Relaxed structures from a DFT study of these cases, among others:
- the reaction 1/2 F2(g) → F(surface) on initially bare Ir(111), after adsorbing 1.3 F per nm²
- the reaction F(g) → F(surface) on initially bare Ir(111), after adsorbing 1.3 F per nm²
- the reaction HF(g) → F(surface) + 1/2 H2(g) on initially bare Ir(111), after adsorbing 1.3 F per nm²
- the removal of one surface atom as IrF(g) on initially bare Ir(111), after adsorbing 1.3 F per nm²
- the removal of one surface atom as Ir(g) on bare Ir(111)
- the reaction 1/2 F2(g) → F(surface) on initially bare Ir(111), after adsorbing 3.9 F per nm²
- the reaction F(g) → F(surface) on initially bare Ir(111), after adsorbing 3.9 F per nm²
- the reaction HF(g) → F(surface) + 1/2 H2(g) on initially bare Ir(111), after adsorbing 3.9 F per nm²

They can include metastable forms and reference structures, such as a clean host or a free molecule. Learned potentials proposed many of the starting structures, and made any amorphous part.

The surface at one coverage (FIr60), relaxed in r2SCAN+rVV10 with the first 24 atoms held:
61
Lattice="9.3909 0 0 -4.6954 8.1327 0 0 0 28" pbc="T T F"
Ir 3.13 0 2
Ir 7.826 0 2
Ir 0.783 1.356 2
Ir 5.478 1.356 2
Ir -1.565 2.711 2
Ir 3.13 2.711 2
Ir 0.783 4.066 2
Ir 5.478 4.066 2
Ir -1.565 5.422 2
Ir 3.13 5.422 2
Ir -3.913 6.777 2
Ir 0.783 6.777 2
Ir 1.565 0 4.213
Ir 6.261 0 4.213
Ir -0.783 1.356 4.213
Ir 3.913 1.356 4.213
Ir 1.565 2.711 4.213
Ir 6.261 2.711 4.213
Ir -0.783 4.066 4.213
Ir 3.913 4.066 4.213
Ir -3.13 5.422 4.213
Ir 1.565 5.422 4.213
Ir -0.783 6.777 4.213
Ir 3.913 6.777 4.213
Ir 0.004 0 6.411
Ir 4.696 0.001 6.42
Ir 2.347 1.356 6.419
Ir 7.043 1.356 6.421
Ir 0.001 2.712 6.419
Ir 4.694 2.714 6.411
Ir -2.347 4.068 6.419
Ir 2.348 4.066 6.419
Ir -0.002 5.419 6.411
Ir 4.696 5.421 6.419
Ir -2.349 6.778 6.419
Ir 2.348 6.778 6.42
Ir 3.133 0.001 8.626
Ir 0.781 1.352 8.621
Ir 3.135 2.712 8.622
Ir 7.825 2.71 8.627
Ir 0.78 4.071 8.622
Ir 5.476 4.064 8.621
Ir -1.561 5.422 8.622
Ir 3.129 5.425 8.626
Ir -3.914 6.782 8.622
Ir 7.812 0.001 8.655
Ir 5.485 1.345 8.655
Ir 0.789 6.789 8.655
Ir 1.563 0.001 10.797
Ir -0.762 1.371 10.789
Ir 3.889 1.366 10.789
Ir 1.565 2.711 10.795
Ir 6.263 2.737 10.79
Ir -0.782 4.068 10.797
Ir 3.914 4.065 10.797
Ir -3.13 5.422 10.795
Ir 1.568 5.397 10.789
Ir -0.806 6.768 10.789
Ir 3.934 6.763 10.789
Ir 6.261 0.001 10.86
F 1.566 8.131 12.801

The surface at one coverage (F3Ir60), relaxed in r2SCAN+rVV10 with the first 24 atoms held:
63
Lattice="9.3909 0 0 -4.6954 8.1327 0 0 0 28" pbc="T T F"
Ir 3.13 0 2
Ir 7.826 0 2
Ir 0.783 1.356 2
Ir 5.478 1.356 2
Ir -1.565 2.711 2
Ir 3.13 2.711 2
Ir 0.783 4.066 2
Ir 5.478 4.066 2
Ir -1.565 5.422 2
Ir 3.13 5.422 2
Ir -3.913 6.777 2
Ir 0.783 6.777 2
Ir 1.565 0 4.213
Ir 6.261 0 4.213
Ir -0.783 1.356 4.213
Ir 3.913 1.356 4.213
Ir 1.565 2.711 4.213
Ir 6.261 2.711 4.213
Ir -0.783 4.066 4.213
Ir 3.913 4.066 4.213
Ir -3.13 5.422 4.213
Ir 1.565 5.422 4.213
Ir -0.783 6.777 4.213
Ir 3.913 6.777 4.213
Ir 0 0 6.421
Ir 4.694 0.004 6.417
Ir 2.345 1.36 6.406
Ir 7.04 1.351 6.407
Ir -0.001 2.707 6.417
Ir 4.695 2.711 6.421
Ir 2.352 4.066 6.417
Ir 7.04 4.064 6.417
Ir 0 5.422 6.424
Ir 4.701 5.422 6.406
Ir -2.35 6.78 6.417
Ir 2.352 6.778 6.417
Ir 7.821 0 8.608
Ir 0.785 1.361 8.608
Ir 5.481 1.351 8.608
Ir -1.556 2.728 8.642
Ir 3.125 2.712 8.607
Ir 5.481 4.071 8.608
Ir 3.111 5.422 8.642
Ir -3.909 6.773 8.607
Ir -1.555 8.116 8.642
Ir 0.775 4.079 8.676
Ir -1.551 5.421 8.676
Ir 0.776 6.765 8.677
Ir 1.542 0.009 10.78
Ir 6.284 0.041 10.78
Ir 8.613 1.33 10.78
Ir 3.917 1.38 10.78
Ir 1.59 2.67 10.779
Ir 6.237 2.702 10.78
Ir -0.801 4.034 10.835
Ir 3.933 4.051 10.78
Ir 1.603 5.422 10.836
Ir 6.213 5.423 10.779
Ir -0.801 6.811 10.836
Ir 3.932 6.793 10.78
F -0.827 3.99 12.753
F 1.652 5.421 12.753
F -0.826 6.853 12.753

The surface at one coverage (F4Ir60), relaxed in r2SCAN+rVV10 with the first 24 atoms held:
64
Lattice="9.3909 0 0 -4.6954 8.1327 0 0 0 28" pbc="T T F"
Ir 3.13 0 2
Ir 7.826 0 2
Ir 0.783 1.356 2
Ir 5.478 1.356 2
Ir -1.565 2.711 2
Ir 3.13 2.711 2
Ir 0.783 4.066 2
Ir 5.478 4.066 2
Ir -1.565 5.422 2
Ir 3.13 5.422 2
Ir -3.913 6.777 2
Ir 0.783 6.777 2
Ir 1.565 0 4.213
Ir 6.261 0 4.213
Ir -0.783 1.356 4.213
Ir 3.913 1.356 4.213
Ir 1.565 2.711 4.213
Ir 6.261 2.711 4.213
Ir -0.783 4.066 4.213
Ir 3.913 4.066 4.213
Ir -3.13 5.422 4.213
Ir 1.565 5.422 4.213
Ir -0.783 6.777 4.213
Ir 3.913 6.777 4.213
Ir -0.003 0.005 6.412
Ir 2.345 1.352 6.415
Ir 7.048 1.353 6.419
Ir 0.006 2.708 6.409
Ir 4.693 2.707 6.419
Ir -2.344 4.068 6.419
Ir 2.344 4.07 6.419
Ir 0.006 5.422 6.412
Ir 4.695 5.426 6.419
Ir -2.351 6.772 6.41
Ir 2.343 6.781 6.409
Ir -0.001 8.128 6.415
Ir 3.139 0.016 8.638
Ir 0.785 1.357 8.597
Ir 7.804 2.712 8.637
Ir 0.78 4.067 8.604
Ir -1.584 5.422 8.633
Ir 3.142 5.404 8.637
Ir -3.904 6.761 8.633
Ir 0.783 6.78 8.597
Ir 3.132 8.131 8.604
Ir 5.468 1.371 8.669
Ir 3.149 2.71 8.669
Ir 5.478 4.067 8.702
Ir 1.54 0.02 10.77
Ir -0.761 1.341 10.778
Ir 3.895 1.324 10.831
Ir 1.52 2.711 10.774
Ir 6.299 2.69 10.829
Ir -0.74 4.067 10.775
Ir 3.876 4.089 10.829
Ir 1.542 5.433 10.778
Ir -3.109 5.458 10.829
Ir -0.752 6.765 10.77
Ir 3.893 6.814 10.775
Ir 1.588 8.094 10.774
F 3.866 1.271 12.746
F 6.351 2.669 12.735
F 3.832 4.124 12.735
F -3.072 5.524 12.743

The surface at one coverage (F6Ir60), relaxed in r2SCAN+rVV10 with the first 24 atoms held:
66
Lattice="9.3909 0 0 -4.6954 8.1327 0 0 0 28" pbc="T T F"
Ir 3.13 0 2
Ir 7.826 0 2
Ir 0.783 1.356 2
Ir 5.478 1.356 2
Ir -1.565 2.711 2
Ir 3.13 2.711 2
Ir 0.783 4.066 2
Ir 5.478 4.066 2
Ir -1.565 5.422 2
Ir 3.13 5.422 2
Ir -3.913 6.777 2
Ir 0.783 6.777 2
Ir 1.565 0 4.213
Ir 6.261 0 4.213
Ir -0.783 1.356 4.213
Ir 3.913 1.356 4.213
Ir 1.565 2.711 4.213
Ir 6.261 2.711 4.213
Ir -0.783 4.066 4.213
Ir 3.913 4.066 4.213
Ir -3.13 5.422 4.213
Ir 1.565 5.422 4.213
Ir -0.783 6.777 4.213
Ir 3.913 6.777 4.213
Ir 4.694 0.007 6.414
Ir 7.04 1.347 6.414
Ir 2.342 1.356 6.403
Ir -0.002 2.704 6.424
Ir 4.698 2.705 6.406
Ir -2.344 4.062 6.408
Ir 2.353 4.064 6.419
Ir 0.004 5.425 6.413
Ir 4.702 5.423 6.415
Ir -2.351 6.783 6.417
Ir 2.351 6.783 6.413
Ir 4.688 8.131 6.402
Ir 0.796 1.367 8.624
Ir 5.475 1.363 8.591
Ir -1.557 2.735 8.623
Ir 3.123 2.722 8.649
Ir -3.905 6.763 8.62
Ir -1.558 8.119 8.625
Ir 3.136 8.128 8.591
Ir 0.779 4.071 8.691
Ir 5.469 4.079 8.655
Ir -1.566 5.418 8.684
Ir 3.118 5.408 8.66
Ir 0.775 6.755 8.654
Ir 1.54 0.011 10.761
Ir 6.28 0.036 10.768
Ir 3.939 1.343 10.76
Ir 8.584 1.319 10.768
Ir 1.564 2.667 10.814
Ir 6.256 2.659 10.765
Ir -0.808 4.034 10.815
Ir 3.925 4.053 10.814
Ir 6.237 5.436 10.811
Ir 1.579 5.452 10.819
Ir -0.784 6.817 10.815
Ir 3.905 6.831 10.766
F 1.565 2.588 12.718
F -0.849 3.981 12.71
F 3.946 4.018 12.715
F 1.596 5.477 12.713
F 6.203 5.5 12.711
F -0.802 6.895 12.719

The surface at one coverage (F9Ir60), relaxed in r2SCAN+rVV10 with the first 24 atoms held:
69
Lattice="9.3909 0 0 -4.6954 8.1327 0 0 0 28" pbc="T T F"
Ir 3.13 0 2
Ir 7.826 0 2
Ir 0.783 1.356 2
Ir 5.478 1.356 2
Ir -1.565 2.711 2
Ir 3.13 2.711 2
Ir 0.783 4.066 2
Ir 5.478 4.066 2
Ir -1.565 5.422 2
Ir 3.13 5.422 2
Ir -3.913 6.777 2
Ir 0.783 6.777 2
Ir 1.565 0 4.213
Ir 6.261 0 4.213
Ir -0.783 1.356 4.213
Ir 3.913 1.356 4.213
Ir 1.565 2.711 4.213
Ir 6.261 2.711 4.213
Ir -0.783 4.066 4.213
Ir 3.913 4.066 4.213
Ir -3.13 5.422 4.213
Ir 1.565 5.422 4.213
Ir -0.783 6.777 4.213
Ir 3.913 6.777 4.213
Ir 0.003 0.005 6.407
Ir 2.353 1.363 6.412
Ir 7.043 1.355 6.407
Ir 0.004 2.72 6.412
Ir 4.685 2.71 6.412
Ir 2.348 4.066 6.391
Ir 7.037 4.066 6.407
Ir 0.004 5.413 6.412
Ir 4.685 5.422 6.411
Ir -2.348 6.777 6.407
Ir 2.353 6.769 6.411
Ir 0.003 8.127 6.407
Ir 0.771 1.336 8.641
Ir 3.138 2.699 8.609
Ir 0.768 4.067 8.609
Ir 5.501 4.066 8.642
Ir 3.138 5.434 8.608
Ir 0.771 6.797 8.642
Ir 7.822 0.004 8.668
Ir 5.483 1.356 8.668
Ir 7.824 2.705 8.668
Ir -1.567 5.427 8.668
Ir -3.908 6.776 8.668
Ir -1.569 8.129 8.668
Ir 1.562 0.017 10.799
Ir -0.766 1.361 10.799
Ir 3.894 1.387 10.799
Ir 1.587 2.749 10.754
Ir 6.247 2.721 10.799
Ir -0.746 4.066 10.799
Ir 3.869 4.066 10.754
Ir 1.587 5.383 10.754
Ir 6.247 5.41 10.799
Ir 3.895 6.745 10.798
Ir -0.767 6.771 10.799
Ir 1.562 8.115 10.799
F 1.56 0.034 12.68
F -0.751 1.369 12.68
F 3.86 1.449 12.691
F 6.235 2.733 12.68
F -0.675 4.068 12.691
F 6.233 5.401 12.68
F 3.858 6.683 12.69
F -0.751 6.766 12.68
F 1.561 8.098 12.68

The surface at one coverage (F12Ir60), relaxed in r2SCAN+rVV10 with the first 24 atoms held:
72
Lattice="9.3909 0 0 -4.6954 8.1327 0 0 0 28" pbc="T T F"
Ir 3.13 0 2
Ir 7.826 0 2
Ir 0.783 1.356 2
Ir 5.478 1.356 2
Ir -1.565 2.711 2
Ir 3.13 2.711 2
Ir 0.783 4.066 2
Ir 5.478 4.066 2
Ir -1.565 5.422 2
Ir 3.13 5.422 2
Ir -3.913 6.777 2
Ir 0.783 6.777 2
Ir 1.565 0 4.213
Ir 6.261 0 4.213
Ir -0.783 1.356 4.213
Ir 3.913 1.356 4.213
Ir 1.565 2.711 4.213
Ir 6.261 2.711 4.213
Ir -0.783 4.066 4.213
Ir 3.913 4.066 4.213
Ir -3.13 5.422 4.213
Ir 1.565 5.422 4.213
Ir -0.783 6.777 4.213
Ir 3.913 6.777 4.213
Ir 0 0 6.401
Ir 4.695 0 6.401
Ir 2.348 1.355 6.401
Ir 7.043 1.355 6.401
Ir 0 2.711 6.401
Ir 4.695 2.711 6.401
Ir -2.348 4.066 6.401
Ir 2.348 4.066 6.401
Ir 0 5.422 6.401
Ir 4.695 5.422 6.401
Ir -2.348 6.777 6.401
Ir 2.348 6.777 6.401
Ir 3.13 0 8.655
Ir 7.826 0 8.655
Ir 0.783 1.356 8.655
Ir 5.478 1.356 8.655
Ir -1.565 2.711 8.655
Ir 3.13 2.711 8.655
Ir 0.783 4.067 8.655
Ir 5.478 4.067 8.655
Ir -1.565 5.422 8.655
Ir 3.13 5.422 8.655
Ir -3.913 6.778 8.655
Ir 0.783 6.778 8.655
Ir 1.565 0 10.787
Ir 6.261 0 10.787
Ir -0.782 1.356 10.787
Ir 3.913 1.356 10.787
Ir 1.565 2.711 10.787
Ir 6.261 2.711 10.787
Ir -0.782 4.067 10.787
Ir 3.913 4.067 10.787
Ir -3.13 5.422 10.787
Ir 1.565 5.422 10.787
Ir -0.782 6.778 10.787
Ir 3.913 6.778 10.787
F 1.565 0.001 12.659
F 6.261 0.001 12.659
F -0.782 1.356 12.659
F 3.913 1.356 12.659
F 1.565 2.711 12.659
F 6.261 2.711 12.659
F -0.782 4.067 12.659
F 3.913 4.067 12.659
F -3.13 5.422 12.659
F 1.565 5.422 12.659
F -0.782 6.778 12.659
F 3.913 6.778 12.659

The surface at one coverage (F18Ir60, net moment 3.2 μB), relaxed in r2SCAN+rVV10 with the first 24 atoms held:
78
Lattice="9.3909 0 0 -4.6954 8.1327 0 0 0 28" pbc="T T F"
Ir 3.13 0 2
Ir 7.826 0 2
Ir 0.783 1.356 2
Ir 5.478 1.356 2
Ir -1.565 2.711 2
Ir 3.13 2.711 2
Ir 0.783 4.066 2
Ir 5.478 4.066 2
Ir -1.565 5.422 2
Ir 3.13 5.422 2
Ir -3.913 6.777 2
Ir 0.783 6.777 2
Ir 1.565 0 4.213
Ir 6.261 0 4.213
Ir -0.783 1.356 4.213
Ir 3.913 1.356 4.213
Ir 1.565 2.711 4.213
Ir 6.261 2.711 4.213
Ir -0.783 4.066 4.213
Ir 3.913 4.066 4.213
Ir -3.13 5.422 4.213
Ir 1.565 5.422 4.213
Ir -0.783 6.777 4.213
Ir 3.913 6.777 4.213
Ir 0.002 0.004 6.398
Ir 2.355 1.356 6.415
Ir 7.046 1.357 6.405
Ir -0.006 2.714 6.418
Ir 4.704 2.714 6.414
Ir -2.345 4.061 6.432
Ir 2.354 4.065 6.408
Ir -0.009 5.412 6.396
Ir 4.683 5.425 6.402
Ir -2.351 6.774 6.402
Ir 2.339 6.771 6.397
Ir 0.001 8.117 6.397
Ir 7.823 0.02 8.627
Ir 0.763 1.363 8.649
Ir 5.48 1.355 8.647
Ir 7.796 2.67 8.602
Ir 0.791 4.035 8.647
Ir 5.481 4.058 8.642
Ir -1.58 5.416 8.632
Ir 3.131 5.423 8.633
Ir -3.921 6.811 8.637
Ir 0.78 6.769 8.623
Ir 3.133 0.009 8.651
Ir 3.16 2.706 8.672
Ir 1.548 0.024 10.738
Ir 6.293 0.002 10.713
Ir -3.117 5.459 10.744
Ir 3.92 6.824 10.736
Ir 3.917 1.29 10.803
F 7.697 2.277 10.829
Ir 1.542 2.71 10.751
Ir -0.742 4.131 10.797
Ir 3.947 4.189 10.819
Ir 1.56 5.409 10.77
Ir -0.784 6.751 10.779
F 5.252 2.773 11.522
F 1.44 0.014 12.626
F 6.399 0.222 12.575
F 1.451 2.685 12.636
F 3.784 1.16 12.68
F 6.188 5.331 12.796
F 1.476 5.476 12.844
F 3.89 6.908 12.809
F -0.891 3.971 12.859
F 3.825 4.221 12.918
F -0.773 6.716 12.857
Ir -1.636 5.381 14.043
Ir 3.049 5.608 14.065
F 6.988 4.03 15.033
F -2.326 6.77 15.016
F 2.31 6.994 15.006
F 2.365 4.264 15.12
F -0.123 5.36 15.131
F 4.577 5.652 15.13

The surface at one coverage (F18Ir60, net moment 3.1 μB), relaxed in r2SCAN+rVV10 with the first 24 atoms held:
78
Lattice="9.3909 0 0 -4.6954 8.1327 0 0 0 28" pbc="T T F"
Ir 3.13 0 2
Ir 7.826 0 2
Ir 0.783 1.356 2
Ir 5.478 1.356 2
Ir -1.565 2.711 2
Ir 3.13 2.711 2
Ir 0.783 4.066 2
Ir 5.478 4.066 2
Ir -1.565 5.422 2
Ir 3.13 5.422 2
Ir -3.913 6.777 2
Ir 0.783 6.777 2
Ir 1.565 0 4.213
Ir 6.261 0 4.213
Ir -0.783 1.356 4.213
Ir 3.913 1.356 4.213
Ir 1.565 2.711 4.213
Ir 6.261 2.711 4.213
Ir -0.783 4.066 4.213
Ir 3.913 4.066 4.213
Ir -3.13 5.422 4.213
Ir 1.565 5.422 4.213
Ir -0.783 6.777 4.213
Ir 3.913 6.777 4.213
Ir -0.002 0.008 6.397
Ir 4.685 0.002 6.409
Ir 2.355 1.348 6.409
Ir 7.038 1.361 6.402
Ir 0.002 2.702 6.408
Ir 4.694 2.715 6.409
Ir -2.347 4.068 6.408
Ir 2.355 4.065 6.4
Ir 0.008 5.415 6.397
Ir 4.697 5.424 6.41
Ir -2.349 6.774 6.402
Ir 2.34 6.775 6.408
Ir 3.131 0.006 8.638
Ir 7.812 0.017 8.65
Ir 5.483 1.39 8.644
Ir 3.159 2.734 8.646
Ir 5.477 4.064 8.604
Ir 0.782 6.779 8.648
Ir 0.784 1.354 8.652
Ir 7.809 2.706 8.651
Ir 0.801 4.069 8.651
Ir -1.577 5.398 8.655
Ir 3.136 5.401 8.651
Ir 5.462 6.76 8.657
Ir 6.255 0.024 10.741
Ir 8.589 1.343 10.745
Ir -0.809 4.039 10.744
Ir 1.58 5.397 10.741
Ir 6.229 5.373 10.744
Ir 3.902 6.744 10.748
Ir 1.588 0.004 10.78
Ir 3.933 1.411 10.766
Ir 1.56 2.722 10.77
Ir -0.792 6.785 10.775
F 4.895 3.055 11.301
F 6.207 0.123 12.62
F 8.534 1.357 12.621
F -0.92 3.976 12.618
F 6.119 5.192 12.595
F 1.674 5.375 12.615
F 3.918 6.662 12.621
F 3.871 1.362 12.835
F 1.572 2.702 12.836
F -0.775 6.674 12.827
F -3.136 8.128 12.842
Ir -1.518 8.059 14.021
F 3.158 3.856 14.617
F 0.586 4.654 14.736
Ir 1.518 3.062 14.861
F -0.04 2.105 14.981
F 0.025 8.112 15.029
F -2.338 6.769 15.054
F 2.471 1.322 15.243
F 1.577 3.316 16.688
